First-principles data

HSE06 on r2SCAN geometries predicts that a Zn atom (bonded to 4 O; 3.66 Å from the defect) (the higher in coupling of 2 such) at an O vacancy holding one H (charge -1; as H on metal; the missing O was bonded to 1 In and 3 Zn; nearest metals Zn at 1.9 Å, Zn at 2.0 Å, Zn at 2.1 Å, In at 2.6 Å and Zn at 3.1 Å) in amorphous In-Zn-O with In:Zn = 1:5 (remark: such values missed their lab check; a learned potential made the glass; metals trap two of the electrons, and in HSE06 such forms are almost never as stable as charge +1; the sign means little, as η is near 1) has a nuclear quadrupole coupling constant C_Q of ⁶⁷Zn of -12.2 MHz.
r2SCAN gives a Zn atom (neighbours O at 1.93, 2.03 and 2.32 Å; H at 1.62 Å; nearest metal Zn at 2.79 Å; 1.62 Å from the defect) at interstitial H (charge -1; as H on metal; nearest metals Zn at 1.6 Å, Zn at 1.8 Å, Ga at 2.5 Å, Zn at 3.1 Å and Zn at 3.3 Å) in amorphous In-Ga-Zn oxide (In:Ga:Zn = 1:3:6) (remark: such values missed their lab check; a learned potential made the glass; usually not the lowest form at this charge) a nuclear quadrupole coupling constant C_Q of ⁶⁷Zn of 31.3 MHz and an asymmetry η$_Q$ of the quadrupole coupling tensor of 0.67.
HSE06 on r2SCAN geometries predicts that a Zn atom (bonded to 4 O; 3.88 Å from the defect) at an O vacancy with one H 2.2 Å away (charge -1; as H on metal; the missing O was bonded to 1 Ga and 3 Zn; the metals nearest to the vacant site are Zn at 1.5 Å, Zn at 1.9 Å, Zn at 2.1 Å, Ga at 2.3 Å and Ga at 3.4 Å) in amorphous Ga-Zn oxide (Ga:Zn = 1:1) (remark: such values missed their lab check; a learned potential made the glass; the structure isn't a minimum in HSE06; metals trap two of the electrons) has a nuclear quadrupole coupling constant C_Q of ⁶⁷Zn of 14.6 MHz.
r2SCAN gives a Zn atom (neighbours O at 1.93, 1.96, 2.00 and 2.01 Å; nearest metal Zn at 2.77 Å; 2.16 Å from the defect) at an O vacancy (charge +2; the missing O was bonded to 2 Ga and 2 Zn; nearest metals Ga at 2.1 Å, Zn at 2.2 Å, Zn at 2.4 Å, Ga at 2.4 Å and Zn at 3.2 Å) in non-crystalline In–Ga–Zn oxide with [In]:[Ga]:[Zn] = 2:1:3 (remark: such values missed their lab check; a learned potential made the glass) a nuclear quadrupole coupling constant C_Q of ⁶⁷Zn of 23.6 MHz and an asymmetry η$_Q$ of the quadrupole coupling tensor of 0.28.
LAK on r2SCAN geometries gives a Zn atom (bonded to 4 O; 2.66 Å from the defect) at interstitial H (charge +1; as a hydroxyl; nearest metals Zn at 2.4 Å, Ga at 2.4 Å, Zn at 2.5 Å, Zn at 2.7 Å and Ga at 2.9 Å) in amorphous Ga-Zn oxide (Ga:Zn = 1:2) (remark: such values missed their lab check; a learned potential made the glass) a nuclear quadrupole coupling constant C_Q of ⁶⁷Zn of 25.1 MHz.
r2SCAN with semicore states gives a Zn atom (bonded to 5 O at 2.02 to 2.14 Å) in amorphous In-Zn-O with In:Zn = 1:3 (defect-free, melt-quenched sample 5) (remark: such values missed their lab check; a learned potential made the glass; the sign means little, as η is near 1) a nuclear quadrupole coupling constant C_Q of ⁶⁷Zn of -14.4 MHz.
LAK on r2SCAN geometries gives a Zn atom (bonded to 4 O; 3.77 Å from the defect) at an O vacancy holding two H (charge +2; as one H on metal and a hydroxyl; the missing O was bonded to 2 In and 2 Zn; nearest metals In at 2.1 Å, Zn at 2.1 Å, Zn at 2.4 Å, In at 2.8 Å and Zn at 3.0 Å) in amorphous In-Zn-O with In:Zn = 1:2 (remark: such values missed their lab check; a learned potential made the glass) a nuclear quadrupole coupling constant C_Q of ⁶⁷Zn of -16.7 MHz.
LAK on r2SCAN geometries gives a Zn atom (bonded to 4 O; 3.27 Å from the defect) at an O vacancy with one H 4.3 Å away (charge +1; as H on metal; the missing O was bonded to 2 In and 1 Ga; the metals nearest to the vacant site are Ga at 1.9 Å, In at 2.4 Å, In at 2.9 Å, Zn at 3.3 Å and Zn at 4.0 Å) in a-InGaZnO$_4$ at a low density of 4.75 g/cm³ (remark: such values missed their lab check; a learned potential made the glass) a nuclear quadrupole coupling constant C_Q of ⁶⁷Zn of 43.6 MHz.